Compound; System; Functional; Remark; Result
splitting of Si(CH3)3–OSiH3 (a cluster mimicking low-k organosilica) at the Si–O bond by H3PO4 and H3O⁺ acting together in water; 3 extra explicit H2O, [preassociated etchant] = 1 M, direct route, no adduct; r2SCAN-D4/SMD//B3LYP-D4; this method missed its lab check; "G_rel of the reactant complex (RC) at 25 °C, with the infinitely separated reactants set to zero 21.3 kJ mol⁻¹; G(TS) − G(separated reactants) at 25 °C for forming Si-O, breaking Si-O and transferring 2 H 91.1 kJ mol⁻¹; ΔG_PC relative to isolated reactants (T = 25 °C) 15.9 kJ mol⁻¹"
the aqueous cleavage of the Ge-O bond of Ge(OH)2F-OGe(OH)3 (a cluster model of GeO2) by acid hydrolysis with H3O⁺; 3 further explicit waters, etchant at 1 mol/L, associative path; r2SCAN-D4/SMD//B3LYP-D4; "this method missed its lab check; probably too high, as the hydronium must stay beside the bond"; "G_rel of the reactant complex (RC) at 25 °C, with the infinitely separated reactants set to zero 17.0 kJ mol⁻¹; free energy of the Ge–O bond-forming transition state TS1 relative to the isolated reactants at 25 °C 35.2 kJ mol⁻¹; relative free energy ΔG of the adduct IM1 at 25 °C (separated reactants taken as zero) 15.6 kJ mol⁻¹; G(TS2) − G(separated reactants) for H transfer at 25 °C 23.5 kJ mol⁻¹; Gibbs free energy change from the separated reactants to the second intermediate, an adduct, at 25 °C 24.2 kJ mol⁻¹; Gibbs energy ΔG at 25 °C of the third intermediate (an adduct) referenced to infinitely separated reactants 24.1 kJ mol⁻¹"
acid hydrolysis of the Si–O bond in the low-k organosilicate cluster model Si(CH3)(OH)2-OSi(OH)3 by aqueous H3O⁺; associative attack at 1 molar etchant, with 3 more water molecules included explicitly; LC-ωPBE-D3(BJ)/SMD//B3LYP-D4; "this method missed its lab check; probably too high, as the hydronium must stay beside the bond"; "G_rel of the reactant complex (RC) at 25 °C, with the infinitely separated reactants set to zero 28.6 kJ mol⁻¹; G_rel of the Si–O bond-forming, H-transfer transition state TS1 (25 °C, zero at separated reactants) 90.4 kJ mol⁻¹; ΔG(INT) vs. separated reactants (adduct, 25 °C) 90.2 kJ mol⁻¹; free-energy change from the separated reactants to the second transition state (Si–O bond scission accompanied by hydrogen transfer) at 25 °C 102.7 kJ mol⁻¹; ΔG_PC relative to isolated reactants (T = 25 °C) 52.3 kJ mol⁻¹"
Si nitride Si-N bond cleavage by F⁻ (Si(NH2)(OH)2-NH2 cluster, water as solvent); associative attack at 1 molar etchant, with 3 more water molecules included explicitly; r2SCAN-D4/SMD//B3LYP-D4; this method missed its lab check; "G_rel of the reactant complex (RC) at 25 °C, with the infinitely separated reactants set to zero 9.4 kJ mol⁻¹; free energy of the Si–F bond-forming transition state TS1 relative to the isolated reactants at 25 °C 52.3 kJ mol⁻¹; relative free energy ΔG of the adduct IM1 at 25 °C (separated reactants taken as zero) 29.7 kJ mol⁻¹; G(TS2) − G(separated reactants) for H transfer at 25 °C 30.9 kJ mol⁻¹; Gibbs free energy change from the separated reactants to the second intermediate, an adduct, at 25 °C 19.5 kJ mol⁻¹; Gibbs energy ΔG at 25 °C of the third intermediate (an adduct) referenced to infinitely separated reactants 15.2 kJ mol⁻¹"
aqueous cleavage of the Si-N bond of Si(OH)3-NHSiH3 (a cluster model of silicon nitride) by water (helped by acetic acid); associative attack at 1 molar etchant, with 3 more water molecules included explicitly; ωB97M-V/C-PCM//B3LYP-D4; this method missed its lab check; "G_rel of the reactant complex (RC) at 25 °C, with the infinitely separated reactants set to zero 14.6 kJ mol⁻¹; free energy of the Si–O bond-forming transition state TS1 relative to the isolated reactants at 25 °C 51.7 kJ mol⁻¹; relative free energy ΔG of the adduct IM1 at 25 °C (separated reactants taken as zero) 31.3 kJ mol⁻¹; Gibbs free energy change from the separated reactants to the second intermediate, an adduct, at 25 °C 22.1 kJ mol⁻¹; free energy of the third transition state (Si-N bond breaking) with respect to the isolated reactants at 25 °C 25.3 kJ mol⁻¹; ΔG_PC relative to isolated reactants (T = 25 °C) -16.8 kJ mol⁻¹"
Si–O bond-breaking reaction in HF-assisted aqueous hydrolysis of a low-k organosilicate, modeled by the Si(CH3)(OH)2-OSiH3 cluster; direct reaction in 1 M etchant without forming an adduct, 3 extra explicit solvent waters; r2SCAN-D4/SMD//B3LYP-D4; this method missed its lab check; "G_rel of the reactant complex (RC) at 25 °C, with the infinitely separated reactants set to zero 13.9 kJ mol⁻¹; G(TS) − G(separated reactants) at 25 °C for forming Si-O, breaking Si-O and transferring 5 H 83.0 kJ mol⁻¹; ΔG_PC relative to isolated reactants (T = 25 °C) 29.0 kJ mol⁻¹"
aqueous InCl2(H2O)-NH2 + HF reaction (In–N cleavage, InN cluster model); 3 extra explicit H2O, [etchant] = 1 M, incoming ligand coordinates to the metal first; ωB97M-V/C-PCM//B3LYP-D4; "this method missed its lab check; includes the metal's uptake of water; the metal may hold too few waters"; "G_rel of the reactant complex (RC) at 25 °C, with the infinitely separated reactants set to zero -43.3 kJ mol⁻¹; free energy of the In–F bond-forming transition state TS1 relative to the isolated reactants at 25 °C -1.9 kJ mol⁻¹; ΔG(INT) relative to isolated reactants (bond unbroken, new metal-bound group other than H₂O, T = 25 °C) -54.0 kJ mol⁻¹; Gibbs energy at 25 °C of the second transition state, where the indium–nitrogen bond breaks, referenced to infinitely separated reactants 10.9 kJ mol⁻¹; ΔG_PC relative to isolated reactants (T = 25 °C) -21.1 kJ mol⁻¹"
aqueous cleavage of the Al-N bond of [Al(OH)3-NH2]⁻ (a cluster model of AlN in an alkali) by H2O2 (keeping its O-O bond); 3 extra explicit H2O, [etchant] = 1 M, incoming ligand coordinates to the metal first; ωB97M-V/SMD//B3LYP-D4; "this method missed its lab check; includes the metal's uptake of water; the metal may hold too few waters"; "G_rel of the reactant complex (RC) at 25 °C, with the infinitely separated reactants set to zero -55.0 kJ mol⁻¹; free energy of the Al–O bond-forming transition state TS1 relative to the isolated reactants at 25 °C -12.2 kJ mol⁻¹; ΔG(INT) relative to isolated reactants (bond unbroken, new metal-bound group other than H₂O, T = 25 °C) -57.9 kJ mol⁻¹; Gibbs energy at 25 °C of the second transition state, where the aluminum–nitrogen bond breaks, referenced to infinitely separated reactants -45.0 kJ mol⁻¹; ΔG_PC relative to isolated reactants (T = 25 °C) -63.8 kJ mol⁻¹"
the aqueous cleavage of the Si-O bond of Si(OSiH3)(CH3)2-OSiH3 (a cluster model of a low-k organosilicate) by acid hydrolysis with H3O⁺; 3 further explicit waters, etchant at 1 mol/L, associative path; ωB97M-V/C-PCM//B3LYP-D4; "this method missed its lab check; probably too high, as the hydronium must stay beside the bond"; "G_rel of the reactant complex (RC) at 25 °C, with the infinitely separated reactants set to zero 40.4 kJ mol⁻¹; G_rel of the Si–O bond-forming, H-transfer transition state TS1 (25 °C, zero at separated reactants) 90.3 kJ mol⁻¹; ΔG(INT) vs. separated reactants (adduct, 25 °C) 80.8 kJ mol⁻¹; ΔG_PC relative to isolated reactants (T = 25 °C) 60.5 kJ mol⁻¹"
Si-O scission by HF2⁻ (aqueous, HSQ cluster model SiH(OSiH3)2-OSiH3); 3 further explicit waters, etchant at 1 mol/L; r2SCAN-D4/SMD//B3LYP-D4; this method missed its lab check; "G_rel of the reactant complex (RC) at 25 °C, with the infinitely separated reactants set to zero 34.4 kJ mol⁻¹; ΔG_PC relative to isolated reactants (T = 25 °C) 10.6 kJ mol⁻¹"
Si–O bond breaking by HF2⁻(aq) in the Si(OH)3-OB(OH)2 cluster model of borosilicate glass; associative attack at 1 molar etchant, with 3 more water molecules included explicitly; PBE0-D3(BJ)/SMD//B3LYP-D4; this method missed its lab check; "G_rel of the reactant complex (RC) at 25 °C, with the infinitely separated reactants set to zero 1.3 kJ mol⁻¹; free energy of the Si–F bond-forming transition state TS1 relative to the isolated reactants at 25 °C 36.6 kJ mol⁻¹; relative free energy ΔG of the adduct IM1 at 25 °C (separated reactants taken as zero) 21.6 kJ mol⁻¹; G(TS2) − G(separated reactants) for H transfer at 25 °C 35.2 kJ mol⁻¹; Gibbs free energy change from the separated reactants to the second intermediate, an adduct, at 25 °C 30.1 kJ mol⁻¹; free energy of the third transition state (Si-O bond breaking) with respect to the isolated reactants at 25 °C 39.6 kJ mol⁻¹"
aqueous Si-Ge scission with HF2⁻ as the etching species (SiH(OH)2-GeH3 cluster for SiGe); associative attack at 1 molar etchant, with 3 more water molecules included explicitly; ωB97M-V/C-PCM//B3LYP-D4; this method missed its lab check; "G_rel of the reactant complex (RC) at 25 °C, with the infinitely separated reactants set to zero 11.2 kJ mol⁻¹; free energy of the Si–F bond-forming transition state TS1 relative to the isolated reactants at 25 °C 52.2 kJ mol⁻¹; relative free energy ΔG of the adduct IM1 at 25 °C (separated reactants taken as zero) 21.1 kJ mol⁻¹; Gibbs energy at 25 °C of the second transition state, where the silicon–germanium bond breaks, referenced to infinitely separated reactants 27.9 kJ mol⁻¹; Gibbs free energy of the second intermediate (bond cleaved, new group on the central atom) relative to the separated reactants at 25 °C 4.9 kJ mol⁻¹; ΔG‡ of TS3 (step with 3 H transfers) with respect to the separated reactants at 25 °C 16.3 kJ mol⁻¹"
aqueous cleavage of the Si-H bond of Si(SiH3)3-H (a cluster model of silicon) by two HF; 3 extra explicit H2O, [preassociated etchant] = 1 M, direct route, no adduct; DLPNO-CCSD(T)/CBS//B3LYP-D4 plus ωB97M-V/SMD solvation; this method missed its lab check; "G_rel of the reactant complex (RC) at 25 °C, with the infinitely separated reactants set to zero 36.8 kJ mol⁻¹; free energy change at 25 °C from the separate reactants to the transition state for Si-F bond making, Si-H bond breaking and 5 H transfers 118.0 kJ mol⁻¹; ΔG_PC relative to isolated reactants (T = 25 °C) -14.5 kJ mol⁻¹"
aqueous reaction Si(OSiH3)2(NH2)-OSiH3 + H2O (Si-O bond cleavage, silicon oxynitride cluster model); pure water, 3 explicit water molecules added, via the associative pathway; ωB97M-V/SMD//B3LYP-D4; this method missed its lab check; "G_rel of the reactant complex (RC) at 25 °C, with the infinitely separated reactants set to zero 23.8 kJ mol⁻¹; G_rel of the 1st TS (Si–O formation with 3-fold H transfer, 25 °C, separated reactants as reference) 83.4 kJ mol⁻¹; ΔG(INT) vs. separated reactants (adduct, 25 °C) -8.3 kJ mol⁻¹; free-energy change from the separated reactants to the second transition state (Si–O bond scission accompanied by hydrogen transfer) at 25 °C 71.0 kJ mol⁻¹; ΔG_PC relative to isolated reactants (T = 25 °C) 4.5 kJ mol⁻¹"
aqueous cleavage of the In-O bond of In(OH)2(H2O)-OGa(OH)2(H2O) (a cluster model of an oxide of In, Ga, Zn or Sn, such as IGZO or ITO) by oxalic acid; 3 extra explicit H2O, [etchant] = 1 M, incoming ligand coordinates to the metal first; PBE0-D3(BJ)/SMD//B3LYP-D4; "this method missed its lab check; includes the metal's uptake of water; the metal may hold too few waters; forms with a further bridge, which can be much lower, were left out"; "G_rel of the reactant complex (RC) at 25 °C, with the infinitely separated reactants set to zero -24.6 kJ mol⁻¹; free energy of the In–O bond-forming transition state TS1 relative to the isolated reactants at 25 °C -0.3 kJ mol⁻¹; Gibbs free energy of the first intermediate (bond intact, new non-water ligand on the metal) relative to the separated reactants at 25 °C -53.3 kJ mol⁻¹; ΔG(IM2) relative to isolated reactants (bond unbroken, new metal-bound group other than H₂O, T = 25 °C) -105.3 kJ mol⁻¹; free energy of the third transition state (In-O bond breaking) with respect to the isolated reactants at 25 °C -41.8 kJ mol⁻¹; ΔG_PC relative to isolated reactants (T = 25 °C) -76.9 kJ mol⁻¹"
Si(NH2)(OH)2-NH2 + H2O reaction in aqueous solution (Si–N cleavage, silicon nitride cluster model); pure water, 3 explicit water molecules added, via the associative pathway; LC-ωPBE-D3(BJ)/SMD//B3LYP-D4; this method missed its lab check; "G_rel of the reactant complex (RC) at 25 °C, with the infinitely separated reactants set to zero 7.2 kJ mol⁻¹; free energy of the Si–O bond-forming transition state TS1 relative to the isolated reactants at 25 °C 53.6 kJ mol⁻¹; relative free energy ΔG of the adduct IM1 at 25 °C (separated reactants taken as zero) 50.9 kJ mol⁻¹; G(TS2) − G(separated reactants) for H transfer at 25 °C 54.9 kJ mol⁻¹; Gibbs free energy change from the separated reactants to the second intermediate, an adduct, at 25 °C 52.5 kJ mol⁻¹; Gibbs energy ΔG at 25 °C of the third intermediate (an adduct) referenced to infinitely separated reactants -7.6 kJ mol⁻¹"